DFT results

We ran rev-vdW-DF2//r2SCAN+rVV10 on the reaction Al(OCH3)* + F* + Si(CH3)3(OCH3)(g) → Al(OCH3)2* + SiF(CH3)3(g) at a top Al atom (originally bonded to 3 O and 3 F) on fluorinated α-Al2O3(0001), with 15.3 F per nm² (1.37 nm² cell) (remark: not checked against measurements; a state may be metastable) and found that its reaction energy of the ligand's uptake is -0.23 eV. When the reaction AlI2* + F* + HI(g) → AlI3* + HF(g) at a top Al atom (originally bonded to 5 F) on α-AlF3(01-12), five-coordinated site (periodic surface cell, 1.92 nm² in area) is calculated with r2SCAN+rVV10 (remark: not checked against measurements; a state may be metastable), the reaction energy of the ligand's uptake is 1.76 eV. We ran ωB97M-V//r2SCAN+rVV10 on the reaction Hf* + F* + Si(CH3)3(OCH3)(g) → Hf(OCH3)* + SiF(CH3)3(g) at a top Hf atom (originally bonded to already come out onto the surface, 6.3 Å from its site, and has 6 F) on fluorinated m-HfO2(-111), F areal density 18.3 × 10¹⁴ cm⁻² (1.31 nm² supercell with the surface rebuilt) (remark: not checked against measurements; includes a rearrangement of the surface; the surface has many rebuilt forms, and lower ones may exist; the surface is metastable, as it has a lower form) and found that its reaction energy of the ligand's uptake is -0.46 eV.